Cu diffusion by exchange with a vacancy in cubic HfC (No. 225) (on C's site, paired with a vacancy of C) was studied in DFT (r2SCAN), where its μ(Cu) in the lowest-energy state equals 0.0 μB, its defect-induced volume change upon relaxation, lowest-energy state equals 10.5 Å^3 and its shortest Cu-Hf distance in the lowest-energy state equals 2.50 angstrom. Within DFT (r2SCAN), Cu migration by the interstitial mechanism in NbB2 (P6/mmm) is found to have a μ(Cu) in the lowest-energy state of 0.0 μB, a defect-induced volume change upon relaxation, lowest-energy state of 17.7 Å^3 and a shortest Cu-B distance in the lowest-energy state of 1.95 angstrom. Within DFT (r2SCAN), Cu migration by the interstitial mechanism in V2AlC (P63/mmc) is found to have a magnetic moment of Cu at the transition state of 0.0 μB, a relaxation volume at the saddle point of 12.8 Å^3, a d_min(Cu-Al) at the TS of 2.12 angstrom and a d_min(Cu-V) at the TS of 2.42 angstrom. Within DFT (r2SCAN), Cu diffusion by exchange with a vacancy in hexagonal AlTi2N (No. 194) (on Al's site, paired with a vacancy of Al) is found to have a magnetic moment of Cu at the transition state of 0.0 μB, a relaxation volume at the saddle point of 0.9 Å^3, a d_min(Cu-Ti) at the TS of 2.79 angstrom and a d_min(Cu-Al) at the TS of 2.81 angstrom.